## Ta(NH2)F on N-terminated ε-TaN(10-11)
optB88-vdW//rev-vdW-DF2 results
remark: the same calculation in rev-vdW-DF2 missed its lab check
formation energy ΔEf with respect to solid tantalum and gaseous HF, NH3 and H2: -3.48 eV

## Ta–O bond cleavage in TaO(OH)2-OTaO(OH)2 (a cluster model of Ta2O5) by HCl in aqueous solution, via initial addition of the incoming ligand to the metal, 1 M etchant as a preformed complex, 3 added explicit waters
ωB97M-V/C-PCM//B3LYP-D4 results
remark: this method missed its lab check; no saddle was found, so a constrained structure stands in for it; includes the metal's uptake of water; the metal may hold too few waters; forms with a further bridge, which can be much lower, were left out
ΔG of TS2 vs. separated reactants (Ta–O cleavage, 25 °C): -89.3 kJ/mol

## aqueous half-reaction [SnCl(OH)3(H2O)2] + 2 H⁺ + 2 e⁻ ⇌ [SnCl(OH)(H2O)2] + 2 H2O
PBE0-D3(BJ)/SMD//B3LYP-D4 with no outer waters results
remark: the same calculation in ωB97M-V/SMD missed its lab check; the method's mean absolute error on like measurements is 0.38 V
standard reduction potential vs. SHE: 0.40 V

## the reaction RhCl(CO)2* + AlI3* → AlClI3* + Rh(CO)2* on Al/Rh-terminated RhAl(110)
harmonic transition-state theory on rev-vdW-DF2 results
remark: this method missed its lab check on barriers; close to its periodic image, so may depend on the cell's size; no saddle, as the path falls straight to the products
log10 k_fwd (s⁻¹ per site, unit coverages) at 200 °C: -10.8
log10 k_fwd (s⁻¹ per site, unit coverages) at 300 °C: -6.6
log10 k_fwd (s⁻¹ per site, unit coverages) at 400 °C: -3.8
log10 of the reverse rate coefficient in s⁻¹ per surface site at 300 °C, for unit coverages of the reacting species: -9.7

## LuRh3C in Pm-3m, cubic, crystal structure from r2SCAN
PBEsol + Boltzmann transport with a constant relaxation time results
remark: the same calculation in r2SCAN missed its lab check on Hall coefficients for a constant mean free path; the mean Hall coefficient's sign depends on the scattering that is assumed
low-field Hall coefficient R0 at T = 295 K: 79.4 ×10⁻¹⁰ m³/C

## the gas-phase dissociative electron attachment e⁻ + SnH2F → SnHF⁻ + H
PBE0-D3(BJ)//ωB97X-D3(BJ) results
remark: not checked against measurements
thermodynamic threshold (T = 0 K): 0.33 eV

## splitting of Zn(OH)(H2O)2-OZn(OH)(H2O)2 at the Zn-O linkage by aqueous HBr etchant (cluster model for IGZO, ITO and other In, Ga, Zn or Sn oxides), via initial addition of the incoming ligand to the metal, 1 M etchant as a preformed complex, 3 added explicit waters
ωB97M-V/SMD//B3LYP-D4 results
remark: this method missed its lab check; the change with temperature is unreliable; the metal has fewer neighbors than in many solids, so may react far more easily than its film; the metal may hold too few waters; ωB97M-V's barriers on metals are below measured ones; forms with a further bridge, which can be much lower, were left out
ΔG‡(80 °C, largest rise from reactants or any earlier minimum): 37.1 kJ/mol
base-10 logarithm of the per-bond Eyring rate in s⁻¹ at 80 °C and a pre-associated etchant concentration of 1 mol L⁻¹: 7.4

## YCu4Al8 in I4/mmm, tetragonal, crystal structure from r2SCAN
r2SCAN with spin–orbit coupling results
specific Sharvin conductance, (001) plane: 0.452 ×10¹⁵ S/m²
specific Sharvin conductance, (100) plane: 0.407 ×10¹⁵ S/m²
specific Sharvin conductance, (110) plane: 0.439 ×10¹⁵ S/m²
specific Sharvin conductance, (101) plane: 0.439 ×10¹⁵ S/m²
specific Sharvin conductance, (111) plane: 0.435 ×10¹⁵ S/m²

## amorphous In-Zn mixed oxide with a molar In-to-Zn ratio of 1:5, O atom (bonded to 1 In and 3 Zn; 3.07 Å from the defect) at interstitial H (charge +1; as a hydroxyl; nearest metals Zn at 2.4 Å, Zn at 2.4 Å, Zn at 2.6 Å, Zn at 2.7 Å and Zn at 2.7 Å)
r²SCAN results
remark: such values missed their lab check; a learned potential made the glass
¹⁷O quadrupole coupling constant (C_Q): -1.26 MHz
quadrupolar asymmetry parameter ηQ: 0.57

## amorphous Si3N4 with 4.3 NH2 and 4.3 NH per nm², reaction N-H* + AsH3 → N-AsH2* + H2, 1.16 nm² cell
r2SCAN+rVV10 results
remark: one patch of a glass that a learned potential made; the saddle covers only part of the step; the slab has a lower form
qB(reacting N, TS) from Bader charge analysis: -1.52 e
qB(reacting As, TS) from Bader charge analysis: 0.94 e

## gas-phase dissociative ionization e⁻ + SiCl3(acac) → SiCl2(acac)⁺ + Cl + 2 e⁻, acac: acetylacetonato
B2GP-PLYP-D3(BJ)//ωB97X-D3(BJ) results
remark: not checked against measurements
thermodynamic threshold (T = 0 K): 8.85 eV

## an extra Mg atom in amorphous GeO2, Fermi level at mid-gap
HSE06 on r2SCAN geometries results
remark: not checked against measurements; a learned potential made the glass
charge state with the lowest formation energy: 2 e

## amorphous InGaZnO4, O atom (of a hydroxyl; neighbours Zn at 1.96 Å (which has 4 O), Zn at 2.14 Å (5 O), Ga at 2.30 Å (6 O); H at 0.983 Å; 0.98 Å from the defect) at interstitial H (charge +1; as a hydroxyl; nearest metals Ga at 2.5 Å, Zn at 2.5 Å, Zn at 2.7 Å, Ga at 2.8 Å and Ga at 3.0 Å)
r2SCAN with half a core hole results
remark: such values missed their lab check; a learned potential made the glass; includes a lasting rearrangement of the glass
E_onset(with defect) − E_onset(without defect) for the same atom's O K-edge absorption: 1.60 eV
change in oxygen K-edge X-ray absorption centroid energy from that of the same atom without the defect: 1.24 eV

## C2H6 adsorbate on an unpassivated Si0.5Ge0.5(100) substrate, p(2×2) buckled-dimer reconstruction, adsorbed without dissociation, 0.82/nm²
ωB97M-V//r2SCAN+rVV10 results
remark: the same calculation in r2SCAN+rVV10 missed its lab check; one random arrangement of the alloy
Ead (negative values indicate attraction to the surface): -0.36 eV

## O vacancy near the amorphous Al2O3/amorphous InGa3Zn2O8 interface, z = 3.1 Å into a-Al2O3 (z = 0 at interface 2), bonding neighbors: 3 Al
HSE results
remark: one site in one model; one charge is only metastable; a lower structure may be missing; this method missed its lab check; includes rebonding
configuration coordinate displacement ΔQ for the +2/0 transition: 15.4 amu^½ Å

## H2_ad → 2 H_ad on Ru(0001) with a preadsorbed H layer of 13.8 atoms nm⁻², supercell area of 1.02 nm²
harmonic transition-state theory on rev-vdW-DF2 results
remark: this method missed its lab check on clean surfaces' barriers
log10 of the reverse rate coefficient in s⁻¹ per surface site at 300 °C, for unit coverages of the reacting species: 6.9
decadic logarithm of the reactive sticking coefficient at 300 °C in the absence of blocking by the layer: -0.2

## amorphous In-Zn mixed oxide with a molar In-to-Zn ratio of 1:3, O atom (bonded to 4 Zn; 2.55 Å from the defect) at an O vacancy (charge 0; the missing O was bonded to 1 In and 3 Zn; nearest metals Zn at 1.6 Å, Zn at 1.8 Å, In at 1.9 Å, Zn at 3.1 Å and Zn at 3.2 Å)
HSE06 on r2SCAN geometries results
remark: such values missed their lab check; a learned potential made the glass; it may ionize in a larger cell
¹⁷O quadrupole coupling constant (C_Q): 3.37 MHz

## Ni5Al3 in Cmmm, interstitial Ni, with the a axis shorter than b
r2SCAN + transition-state theory with r2SCAN vibrations results
remark: this method missed its lab check on diffusion in compounds
log10 of the defect diffusion coefficient along the c axis in cm²/s at 300 °C: -6.2

## interstitial molecular N2 in amorphous In-Ga-Zn-O with In:Ga:Zn of 2:1:1, void-adjacent site where it sits as molecular N2 in charge state 0, one N bonded to In at 2.43 Å and the other to no metal, EF at the CBM, relative to N2 gas
DD-PBE0 results
remark: a learned potential made the glass; not checked against measurements; without dispersion; one site in one model
defect formation energy, q = 0: 2.09 eV

## polar orthorhombic (Pca21) Hf0.5Zr0.5O2 with Gd on 12.5% of the cation sites and compensating vacancies on 3.12% of the O sites, (001) film at -2% biaxial strain, one quasi-random Hf14Zr14Gd4O62 cell
r2SCAN+rVV10 results
effective coordination number of O: 3.4
average bond length of O: 2.132 Å

## layer of adsorbed CHC on Si/Ti-terminated C54-phase TiSi2(131) (lattice parameters a < b < c), supercell area of 1.11 nm²
r2SCAN+rVV10//rev-vdW-DF2 results
remark: not checked against measurements; the surface itself rearranges; lies above a mixture of thinner and denser layers in rev-vdW-DF2
ΔEf per adsorbate at 7.2 nm^-2 vs. CH4(g) and H2(g), mean: 3.51 eV

## gas-phase reaction TiCl3(OiPr) → TiHCl3 + Me2CO
transition-state theory on ωB97M-V//PBE0-D3(BJ) results
remark: not checked against measurements; the saddle lies below the separated products; a structure keeps a stray imaginary mode
lg(k∞/s⁻¹) at T = 200 °C: -8.5
lg(k∞/s⁻¹) at T = 300 °C: -4.6
lg(k∞/s⁻¹) at T = 400 °C: -1.9

## elementary step CH3CHCH2N(CH3)CH3* → CH3CHCHN(CH3)CH3* + H* at the Ni/Si-terminated (111) surface of NiSi
r2SCAN+rVV10//rev-vdW-DF2 results
remark: the same calculation in rev-vdW-DF2 missed its lab check; the barrier may be too low, as DFT didn't follow the whole path
activation barrier relative to the adsorbed reactant: 1.33 eV

## a-InGaZnO (In:Ga:Zn = 10:1:1), O atom (bonded to 3 In; 3.03 Å from the defect) at an O vacancy (charge +2; the missing O was bonded to 3 In and 1 Zn; nearest metals Zn at 2.1 Å, In at 2.2 Å, In at 2.3 Å, In at 2.3 Å and Ga at 3.4 Å)
LAK on r2SCAN geometries results
remark: such values missed their lab check; a learned potential made the glass
¹⁷O quadrupole coupling constant (C_Q): 5.26 MHz

## amorphous Al2O3 with 7.2 OH per nm², reaction [C5H7O2]* + Mo(cht)(CO)3 → [C5H7O2]Mo(cht)(CO)2* + CO (Mo(cht)(CO)3 = tricarbonyl(cycloheptatriene)molybdenum) at a full inhibitor layer of acetylacetone (enol) (bound by Hacac + OH* → C5H7O2* + H2O; 3.6 per nm²), 1.11 nm² cell
optB88-vdW//r2SCAN+rVV10 results
remark: not checked against measurements; an unconfirmed saddle; one patch of a glass that a learned potential made; the slab has a lower form
TS energy relative to separated reactants: 0.72 eV
activation energy from the adsorbed state: 1.57 eV

## amorphous In-Ga mixed oxide with a molar In-to-Ga ratio of 1:5, Ga atom (neighbours O at 1.83, 1.84, 1.87 and 1.91 Å; nearest metal Ga at 3.07 Å; 4.69 Å from the defect) at an O vacancy (charge +1; the missing O was bonded to 3 Ga; nearest metals Ga at 1.7 Å, Ga at 1.9 Å, Ga at 2.3 Å, In at 3.5 Å and Ga at 3.7 Å)
HSE06 on r2SCAN geometries results
remark: a learned potential made the glass; this form is never the stable one in HSE06
s-orbital spin population in the atom's PAW sphere: 0.002 electrons
spin-up minus spin-down p occupancy of the atom's PAW sphere: 0.002 electrons
d spin density integrated over the atom's PAW sphere: 0.001 electrons

## gaseous MnO2Cl⁺, cation of: chlorodioxomanganese
ωB97M-V//ωB97X-D3(BJ) results
remark: spin-contaminated
ground-state spin multiplicity (2S + 1): 2

## dissociative ionization of gaseous AlH3 into AlH2 + H⁺ + 2 e⁻ by electron impact
PBE0-D3(BJ)//ωB97X-D3(BJ) results
remark: not checked against measurements
thermodynamic threshold (T = 0 K): 17.01 eV

## oxygen vacancy near the a-SiO2/a-InGaZnO4 interface (model 2), z = 2.9 Å into a-SiO2 (z = 0 at interface 1), bonding neighbors: 2 Si
r²SCAN results
remark: one site in one model; includes a wider rearrangement of the stack; the carrier is trapped on other atoms nearby; not converged with the cell's size; the same calculation in HSE06 missed its lab check
+2/0 trap level above the valence band edge of amorphous InGaZnO4: 1.29 eV

## [Au(C5H7O2)(H2O)3]²⁺ in aqueous solution, square planar, singlet, ligand bound by 1 C; ligand, in any protonation state: acetylacetonate
ωB97M-V/SMD//B3LYP-D4 with no outer waters results
remark: a structure keeps a stray imaginary mode
Au–ligand Wiberg bond order (C donor): 0.68
lowest Au–O(H2O) WBI: 0.18
maximum gold–water bond order (Wiberg): 0.38

## amorphous In-Ga-Zn oxide (In:Ga:Zn = 1:1:2), O atom (bonded to 1 Ga and 2 Zn; 3.44 Å from the defect) at an O vacancy holding one H (charge -1; as H on metal; the missing O was bonded to 2 Ga and 1 Zn; nearest metals In at 1.8 Å, Zn at 2.1 Å, Ga at 2.7 Å, In at 3.0 Å and Ga at 3.1 Å)
r²SCAN results
remark: not checked against measurements; a learned potential made the glass; it may ionize in a larger cell; metals trap two of the electrons, and in HSE06 such forms are almost never as stable as charge +1; without the cell's charged background, about 0.2 eV higher per unit of positive charge; with the core hole its sign may differ
ΔEB(O 1s, initial state) with respect to the pristine-film O average: -0.14 eV
defect-induced initial-state shift in the O 1s binding energy of the same atom: -0.11 eV

## non-crystalline Si4O5N2, one Ne atom, at the bottleneck of one simulation cell, within a ring of 7 Si, 3 N and 4 O, centered 2.17 Å from the nearest atom of the unperturbed glass, shortest contact Ne···O 2.34 Å
r2SCAN on r2SCAN+rVV10 geometries results
remark: not checked against measurements; a learned potential made the glass; the top is approximate, as no saddle converged
percolation barrier for permeation through the glass, measured from the free gas: 0.87 eV
Ea for diffusion (highest transition state on the easiest route through the glass vs. the most stable site): 0.91 eV